Simulation summary

1. CdPbAsP (Cc): r²SCAN length of lattice vector a 8.650 Å, lattice parameter b 8.654 Å, c-axis length 7.448 Å, crystallographic density D_x 6.202 g/cm^3, nearest-neighbor distance averaged over all atoms 2.608 Å, conventional unit cell angle β 125.2 °
2. intermetallic TaRh (P4/mmm), (101) slab, 4.6 Å thick film: r2SCAN+SOC density of states within about 0.2 eV of the Fermi energy 1.184 states/eV per atom